DFT results

| compound | space group | functional | remark | enthalpy of formation [eV per atom] | observed |
|---|---|---|---|---|---|
| hafnium zinc germanide (HfZn2Ge) | P4/mmm | r2SCAN | - | -0.31 | - |
| intermetallic TaNb2Mo3 | P4/mmm | PET-MAD-S 1.6 (machine-learned potential) | - | -0.13 | - |
| cadmium zinc oxide (Cd2ZnO3) | Cc | PBEsol | - | -1.15 | - |
| GaAl3As3Sb | Cm | PET-OMat-S (machine-learned potential) | - | -0.36 | - |
| intermetallic AuPt2Sn | P4/mmm | PET-OMat-S (machine-learned potential) | - | -0.22 | - |
| Mn2GeTe4 | I-42m | r2SCAN | doubtful: it relaxed to a cell whose proportions differ from the given one's by over 8% | -0.35 | - |
| gold copper vanadium selenide (AuCu2VSe4) | P-42m | r2SCAN | - | -0.48 | - |
| InB3N3As | P3m1 | RPA@r²SCAN | - | 0.01 | - |
| BaSiF6 | R-3m | r2SCAN | - | -3.84 | formation enthalpy = -2952 kJ/mol, or -3.824 eV/atom |
| BaCaCdP2 | Cmc21 | PET-MAD-S 1.6 (machine-learned potential) | - | -1.14 | - |
| cesium gold aluminum fluoride (CsAuAlF6) | C2 | SevenNet-0 (machine-learned potential) | - | -2.47 | - |
| Cd2Zn2S3Se | Cmm2 | PBEsol | - | -0.67 | - |
| intermetallic Zr3FeZn2 | P4/mmm | PET-OMat-S (machine-learned potential) | - | -0.25 | - |
| intermetallic AgSn2 | Fm-3m | OFR2 | - | 0.08 | - |
| CsSnGaCl6 | P312 | r2SCAN | - | -1.46 | - |
| GaBP2 | P-4m2 | PBEsol | - | -0.21 | - |
| TiPtS3Se | P3m1 | PBEsol | doubtful: it includes the strain energy of another functional's geometry | -0.57 | - |
| intermetallic Pt2CuAl2 | P3m1 | r²SCAN+rVV10 | - | -0.69 | - |
| Ga4NSb2As | I-42m | r2SCAN | - | -0.15 | - |
| intermetallic MgIrPtZn | F-43m | SCAN | - | -0.54 | - |
| tantalum niobium nitride (Ta2NbN3) | Ima2 | optB88-vdW | doubtful: it includes the strain energy of another functional's geometry | -1.36 | - |
| Ba2ZnO2BrCl | Cm | LDA | - | -2.69 | - |
| Ca2MgSbAs | Cmc21 | r2SCAN | - | -1.15 | - |
| Ge2BiInTe5 | Cm | LDA | doubtful: it includes the strain energy of another functional's geometry | -0.07 | - |
| strontium silver selenide (SrAg2Se2) | P-3m1 | rSCAN | doubtful: it includes the strain energy of another functional's geometry | -1.01 | - |
| B3AlN2As2 | Cm | TM | - | -0.20 | - |
| Pb4Ge3Sn | P3m1 | SCAN | - | 0.21 | - |
| LiAg3 | Pm-3m | PBEsol | - | -0.13 | - |
| intermetallic WMoPt2 | Cmmm | LDA | - | -0.27 | - |
| intermetallic Ta3Ir5 | Amm2 | MS2 | doubtful: it includes the strain energy of another functional's geometry | -0.58 | - |
| AgBiSe | Pnma | HSE06 | doubtful: it includes the strain energy of another functional's geometry | -0.14 | - |
| RbBaBO3 | C2/m | r2SCAN | - | -2.62 | - |